Calculated properties

When Mg2ZnO3 (#187) (biaxially strained by +2% in the (0001) plane, cell otherwise fixed) is calculated with evGW@r2SCAN, the calculated energy band gap is 4.69 eV.

When ordered TaSnS3.5Se0.5 (#156) (under uniaxial strain of -0.75% in the [11-20] direction) is calculated with r2SCAN+D3(BJ), the lowest ω_opt(Γ) (< 0 if imaginary) is 17.41 cm-1.